Calculated properties

compound & symmetry & case & method & tensile surface stress averaged over directions [N/m] \\
\hline
Y3Cu4Ge4 & Immm & (121) surface, ending in Cu over Ge & DFT-r2SCAN & 1.1 \\
Ca$_{2}$ScGaTe$_{5}$ (010) surface & Cmc2$_{1}$ & ScTe-terminated, with Te beneath & r²SCAN+rVV10 & 0.5 \\
Zr$_{4}$CuSi$_{4}$ (010) surface & C2/m & Zr$_{4}$CuSi$_{4}$-terminated, with Zr$_{4}$CuSi$_{4}$ beneath & DFT-r2SCAN & 1.6 \\
Ca$_{5}$Ga$_{2}$Sb$_{6}$ (110) surface & Pbam & Ga-terminated, with Sb beneath & r²SCAN+rVV10 & 1.4 \\
AuAsO$_{4}$ (11$\bar{1}$) surface & C2/c & terminated by O (out of AsO$_{2}$), with AsO (out of AsO$_{2}$) and O beneath & DFT-r2SCAN & -0.3 \\
Ba3Zn2As4 & C2/m & (010) surface, ending in Ba3Zn2As4 over Ba3Zn2As4 & r²SCAN+rVV10 & 0.4 \\
NbMo$_{4}$ (110) surface & C2/m & Mo-terminated, with Mo and Nb beneath & DFT-r2SCAN & 1.8 \\
Cd$_{7}$ZnTe$_{8}$ (100) surface & F$\bar{4}$3m & terminated by half a plane of Cd, with 4 Te beneath & r²SCAN+rVV10 & 0.1 \\
TbNiGa (001) surface & Pnma & Ga-terminated, with Ni beneath & DFT-r2SCAN & 1.1 \\
umangite (Cu$_{3}$Se$_{2}$) & - & (100) face, terminated by half a plane of Cu, with Cu and Se beneath & DFT-r2SCAN & -0.1 \\
MgAg2Ga & Fm-3m & (110) surface, ending in MgAg2Ga over MgAg2Ga & DFT-r2SCAN & 2.2 \\
CoGa3 & P42/mnm & (100) surface, ending in half a plane of Ga over CoGa2 & DFT-r2SCAN & 1.8 \\
Er2RuIn & P4/mmm & (100) surface, ending in half a plane of Er over RuIn & DFT-r2SCAN & 0.7 \\
cubic SmCu4Ag (100) surface & F-43m & terminated by half a layer of Ag, with 2 Cu beneath & DFT-r2SCAN & 0.7 \\
TiCuSn (10$\bar{1}$0) surface & P6$_{3}$mc & CuSn-terminated, with 2 Ti beneath & DFT-r2SCAN & 3.0 \\
perovskite Ti$_{3}$AlC (111) surface & - & terminated by half a plane of C, with Ti$_{3}$Al beneath & DFT-r2SCAN & 1.5 \\
ZrTe$_{3}$ (zirconium tritelluride) & P2$_{1}$/m & (101) face, Te-terminated, with Te and Te beneath & r²SCAN+rVV10 & 0.0 \\
beta-KBiSe$_{2}$ (10$\bar{1}$1) surface & - & terminated by half a plane of Bi, with Se beneath & r²SCAN+rVV10 & 0.1 \\
Mg$_{3}$Au (10$\bar{1}$0) surface & P$\bar{3}$c1 & Mg-terminated, with MgAu beneath & DFT-r2SCAN & 0.8 \\
NbSn$_{2}$ (011) surface & Fddd & Sn-terminated, with Nb, Sn, Sn and Nb beneath & DFT-r2SCAN & 1.3 \\
C$_{30}$H$_{26}$Cu$_{3}$N$_{4}$O$_{10}$ (010) surface & P$\bar{1}$ & terminated by H (out of 4 H), with half a plane of H, C, C, half a plane of H, C, 3 H (out of 4 H) and C beneath & r²SCAN+rVV10 & 0.0 \\
Sr$_{2}$Cu$_{2}$O$_{5}$ (010) surface & Pbam & O-terminated, with Sr beneath & DFT-r2SCAN & -0.7 \\
BaZnSbF (102) surface & P4/nmm & ZnF-terminated, with Sb beneath & DFT-r2SCAN & 0.7 \\
Hf (hafnium) & P6$_{3}$/mmc & (10$\bar{1}$0) face, Hf-terminated, with 2 Hf beneath & DFT-r2SCAN & 1.7 \\